{"compound": "(110) Sr16Bi7PdPtSc7O48 surface", "space_group": "P-1", "method": "r²SCAN", "surface energy [J/m²]": 1.16}